formula  symmetry  theory  result
Cd1 Mg2 O8 Ti2 Zn1  Imm2  PBEsol  harmonic average of the effective mass of holes over crystal directions 0.910 m_0; arithmetic mean of the Voigt and Reuss shear moduli 58.14 GPa; E_VRH 155.0 GPa; VRH Poisson's ratio 0.334; longitudinal sound speed in the polycrystalline material 6.981 km/s
Zn4TaNbN6  C2  PET-OMat-S (machine-learned potential)  cell volume per atom 13 Å3/atom
vanadium(II) oxide (VO)  P6̄2m  MS2  net magnetic moment μ 0.5 Bohr magnetons per atom
vacancy-ordered double perovskite cesium hexabromozirconate  -  rVV10  Debye temperature derived from elastic moduli 136.8 K
ZnRh2Pt  I4/mmm  PBEsol  average Fermi velocity 1.952 10⁵ m/s; arithmetic mean of the Voigt and Reuss shear moduli 95.83 GPa; E_VRH 254.2 GPa; elastic tensor component C11 328.3 GPa; elastic tensor component C12 193.9 GPa; elastic tensor component C13 205.0 GPa
Ag1 Hf1 Pd1 Pt1  I4̄m2  HSE06  cell volume per atom 17 Å3/atom
Mo3 Nb4 Ni1  Pmmm  LDA  density of states within about 0.2 eV of the Fermi energy 0.944 states/eV per atom
HfTiSe4  Pmn21  PBEsol  enthalpy of formation -1.0 eV/atom